Simulation summary

| Compound | Space group | Case | Theory | Remark | Lattice thermal conductivity at room temperature for a defect concentration of 1 × 10¹⁷ cm⁻³ [W/mK] | Phonon thermal conductivity at room temperature and a defect density of 1 × 10¹⁸ cm⁻³ [W/mK] | Lattice thermal conductivity at room temperature for a defect concentration of 1 × 10¹⁹ cm⁻³ [W/mK] | Lattice heat conductivity for 1 × 10²⁰ defects per cubic centimetre at room temperature [W/mK] | 300 K lattice thermal conductivity at a defect density of 1E21 cm-3 [W/mK] |
|---|---|---|---|---|---|---|---|---|---|
| beta-silicon nitride | P6$_3$/m | $\mathrm{S_{N}}$ center, N position 2c on the triad axis, defect charge -1, carrier–phonon scattering omitted, orientation-averaged | r2SCAN + T-matrix and Boltzmann transport | this method missed its lab check on dopants that give free carriers; the defect's scattering is probably a little low; this method makes the pure crystal's conductivity far too high | 205 | 201 | 176 | 103 | 42.9 |